Computed values

formula	space group	case	expt.	method	remark	result
NbRu$_{2}$Ti	Fm$\bar{3}$m, No. 225	-	-	DFT-PBEsol	-	atomic volume 15 Å³/atom
Cd$_{2}$SiGeO$_{6}$	R3, No. 146	-	-	PET-MAD-S 1.6 (machine-learned potential)	-	bulk modulus B 186 GPa
SrGaGeH	P3m1, No. 156	(10$\bar{1}$0) biaxial strain, ε = +2%	-	GW (G₀W₀@LDA)	doubtful: the step to a band edge, which was taken from another method's bands, may not hold here	calculated band-gap energy 0.5 eV
Pb$_{3}$Zr$_{2}$S$_{7}$	I4/mmm, No. 139	-	-	PET-OMAD-S (machine-learned potential)	-	atomic volume 24 Å³/atom
HgBr$_{2}$	-	2D slab	-	DFT-PBEsol	-	E$_{vac}$ − E$_{VBM}$ 6.9 eV
Cu3Sc2AlO6	C2/m	-	-	SevenNet-0 (machine-learned potential)	-	bulk modulus B 139 GPa
RuMoN$_{2}$	P3m1, No. 156	-	-	AM05	-	mean density of states in a window of roughly ±0.2 eV centred on E$_{F}$ 0.660 states/eV per atom
LiI	P6$_{3}$/mmc, No. 194	-	-	WC	-	electron effective mass 0.28 m_e
WMoS$_{4}$	-	2D slab, biaxially strained in plane by +1%	-	DFT-PBE	-	CBM depth below vacuum 4.3 eV
NiCu$_{5}$Al$_{2}$	R$\bar{3}$m, No. 166	-	-	PET-OMat-S (machine-learned potential)	-	shear modulus (VRH average) 32.91 GPa; Hill-averaged Young's modulus 91.62 GPa; C$_{11}$ 248.1 GPa; C$_{12}$ 106.9 GPa; C$_{13}$ 70.33 GPa; C$_{33}$ 281.8 GPa
Zn2SiO4	Fd-3m	-	Zn2SiO4 (willemite, R-3): formation enthalpy = -1636.5 kJ/mol (298 K)	AM05	doubtful: it includes the strain energy of another functional's geometry	E$_{form}$ -1.9 eV/atom
Zr$_{6}$AgGa$_{2}$	P$\bar{6}$2m, No. 189	-	-	r2SCAN+rVV10	doubtful: it includes the strain energy of another functional's geometry	E$_{form}$ -0.3 eV/atom